DFT results

| Formula | Case | Functional | Remark | Core-level Al 2p3/2 binding-energy shift (relative to the substrate's own line) [eV] |
|---|---|---|---|---|
| hydroxylated (0001) surface of α-Al2O3 with a bridging OH density of 15.3 nm⁻² | Al atom (in C3H8AlO2; bonded to 2 O, and to 3 O of the surface) of the adsorbed product of the step O-AlMe(OiPr)* + H2O → O-Al(OH)(OiPr)* + CH4 (earlier: AlMe2(OiPr) monomer binds at O-H and loses Me as CH4), θ = 0.73 nm⁻² | PBEsol ΔSCF on r2SCAN+rVV10 geometries | its lab check passed, but had no case like this; the product may have lower forms | 0.38 |
| partially F-terminated AlN(0001) (three F to every four top Al atoms) | surface Al atom (bonded to F and 3 N; 1.7 Å below the adsorbate-free surface's top heavy atom) beside intact adsorbed acetic acid, θ = 1.00 nm⁻² | HSE06 ΔSCF on r2SCAN+rVV10 geometries | its lab check passed, but had no case like this; the slab has an unscreened polarization field; the slab's own field lowers the top's lines by roughly 0.55 eV against the substrate's; a bond of the surface opens | -0.29 |